Compound, Symmetry, System, Theory, Remark, Maximum host-atom displacement [Å]
zinc selenide, "I-4m2, tetragonal", "neutral interstitial O atom, +1.2% biaxial strain in the (001) plane, 32-atom supercell", DFT-PBEsol, -, 0.768
ScInAl2O6, P-3m1, "neutral Al interstitial, 30-atom cell", DFT-PBEsol, -, 0.323
aluminum phosphide, "Imm2, orthorhombic", "neutral interstitial Cu atom, +0.8% biaxial strain in the (110) plane, 32-atom supercell", DFT-PBE, -, 0.054
Ag2In3, "P-3m1, trigonal", "neutral native In interstitial, supercell of 30 atoms", DFT-PBEsol, "doubtful: the cells may differ in a second way, such as a distortion that only some of them made, so their differences needn't come from the stated change", 1.837